With HSE, we obtain for a cobalt atom occupying a ruthenium lattice site in Mg₃Ru₂Ga₃ in P-62m, No. 189 (substitution level 1/6) an energy of substitution of 1.33 eV. Calculations on Te substituting for Cl in PbCO2Cl in C2/m (1 in 8) with r²SCAN yield an energy of substitution of 3.12 eV. Calculations on a zinc atom occupying a silicon lattice site (site 3 of 3) in ordered PdGe₀.₂₅Si₀.₇₅ in Pm, No. 6 (substitution level 1/12) with r²SCAN yield an energy of substitution of -0.38 eV. With mBEEF, we obtain for a cadmium atom occupying an aluminum lattice site (site 2 of 2) in ordered Ga₀.₄Al₀.₆P in C2, No. 5 (substitution level 1/9) (remark: doubtful: it includes the strain energy of another functional's geometry) an energy of substitution of 2.51 eV. With r²SCAN, we obtain for an aluminum atom occupying a boron lattice site in Sc₂Rh₅GaB₂ in P4/mbm, No. 127 (substitution level 1/8) an energy of substitution of 0.79 eV. With PET-MAD-S 1.6 (machine-learned potential), we obtain for Si substituting for Sb (next to 2 Sb and 4 Sn) in SnSb3 in Pmm2 (1 in 24) an energy of substitution of 1.05 eV. With MACE-MPA-0 (machine-learned potential), we obtain for a copper atom occupying an iridium lattice site in rutile-type iridium(IV) oxide (substitution level 1/16) an energy of substitution of 0.75 eV. Calculations on a tin atom occupying a molybdenum lattice site (10-fold site) in MoAl₄ in Cm, No. 8 (substitution level 1/6) with r2SCAN+SOC (remark: doubtful: it includes the strain energy of another functional's geometry) yield an energy of substitution of 3.01 eV. With MACE-MPA-0 (machine-learned potential), we obtain for Pb substituting for Si in La2AlSi in Pmc21 (1 in 8) an energy of substitution of 0.58 eV. Calculations on a cadmium atom occupying an indium lattice site in Ba₂AuInO₄ in P4/mmm, No. 123 (substitution level 1/4) with HSE yield an energy of substitution of 3.21 eV. Calculations on P substituting for Ge (site 3 of 5) in SnGe5Si8 in Imm2 (1 in 10) with HSE (remark: doubtful: it includes the strain energy of another functional's geometry) yield an energy of substitution of 0.61 eV. Calculations on an antimony atom occupying a sulfur lattice site in indium(II) sulfide in Pnnm, No. 58 (substitution level 1/16) with HSE (remark: doubtful: it includes the strain energy of another functional's geometry) yield an energy of substitution of 2.31 eV. Calculations on S substituting for N in Sc3SnCN in P-3m1 (1 in 6) with HSE (remark: doubtful: it includes the strain energy of another functional's geometry) yield an energy of substitution of 0.57 eV. With rVV10, we obtain for a selenium atom occupying a sulfur lattice site (6-fold site) in ikunolite (Bi₄S₃) (substitution level 1/12) an energy of substitution of 0.29 eV. Calculations on a manganese atom occupying an iron lattice site in Fe₄PtPd in F-43m, No. 216 (substitution level 1/16) with GGA-PBEsol yield an energy of substitution of 0.21 eV. Calculations on a phosphorus atom occupying a carbon lattice site (6-fold site) in CsC in Pnma, No. 62 (substitution level 1/16) with BLYP (remark: doubtful: it includes the strain energy of another functional's geometry) yield an energy of substitution of 0.62 eV. Calculations on a tin atom occupying a silicon lattice site (site 5 of 8) in GeSi₄C₂ in Cm, No. 8 (substitution level 1/24) with r2SCAN+SOC (remark: doubtful: it includes the strain energy of another functional's geometry) yield an energy of substitution of 1.87 eV. With PET-OMAD-S (machine-learned potential), we obtain for Mo substituting for Sc in Sc2SbTe in R-3m (1 in 14) an energy of substitution of 3.97 eV. With r²SCAN, we obtain for Sb substituting for Se (site 2 of 2) in Ag2HgSiSe3Te in Cm (1 in 12) an energy of substitution of 1.29 eV. Calculations on a bromine atom occupying a tellurium lattice site (4-fold site) in Sc₃Te₄ in Pbam, No. 55 (substitution level 1/16) with BLYP (remark: doubtful: it includes the strain energy of another functional's geometry) yield an energy of substitution of -0.19 eV. With r2SCAN+SOC, we obtain for an iodine atom occupying a tellurium lattice site in Sn₄Sb₃Te in Cmmm, No. 65 (substitution level 1/4) (remark: doubtful: it includes the strain energy of another functional's geometry) an energy of substitution of -0.09 eV. Calculations on Cs substituting for Ba (next to 12 Ag and 6 Au) in Ba2Au5Ag5 in Pmmm (1 in 4) with r²SCAN yield an energy of substitution of 1.79 eV. Calculations on a zirconium atom occupying a niobium lattice site in V₃TaNb₂C₆ in P-1, No. 2 (substitution level 1/4) with HSE (remark: doubtful: it includes the strain energy of another functional's geometry) yield an energy of substitution of -0.43 eV. Calculations on a fluorine atom occupying an oxygen lattice site in Bi₃Se₃O in P6₃/m, No. 176 (substitution level 1/4) with r2SCAN+D3(BJ) yield an energy of substitution of -0.14 eV.